- a free-standing (001) film of 6 cation layers cut from tetragonal (P42/nmc) HfO2, indexed on a 3.6 × 3.6 × 5.2 Å cell, with 4 H2O taken up on each face per 25 Å² cell: r2SCAN+rVV10 (remark: this method missed its lab check; the film left that phase as it relaxed, and what it became depends on the search) E_ads per H2O on the clean slab (negative if exothermic) -1.261 eV
- freestanding ZrO2 membrane with (001) faces and 8 cation layers, derived from the polar oIII polymorph (Pca2_1), polar axis c, 1×2 cell, with 1 × (O²⁻ added on the positive face and O²⁻ taken off on the negative face) per 53 Å² cell: one-shot HSE06 on r2SCAN+rVV10 orbitals and geometries (remark: not checked against measurements; rough, as the bare film leaves this phase) (E − E_bare)/N for N charge pairs placed on the film's surfaces 2.825 eV
- a free-standing (101) film of 8 cation layers cut from polar orthorhombic (Pca21) Hf0.5Zr0.5O2, polar axis c, Hf and Zr in alternate planes, at -3% biaxial strain, with 1 × (OH⁻ added on the positive face and H⁺ added on the negative face) per 35 Å² cell: HSE06 on r2SCAN+rVV10 geometries (remark: not checked against measurements; rough, as the bare film leaves this phase) ΔE_rxn per pair of charges added to the faces (clean-slab reference, H2O consumed, exothermic if negative) -2.380 eV
- isolated ZnO(0001) slab of 2 cation planes built from the P6_3mc wurtzite phase, 2×2 cell, with 2 × (OH⁻ added on the positive face and H⁺ added on the negative face) per 36 Å² cell: LDA on r2SCAN+rVV10 geometries (remark: not checked against measurements; rough, as the bare film leaves this phase) ΔE_rxn per pair of charges added to the faces (clean-slab reference, H2O consumed, exothermic if negative) -0.697 eV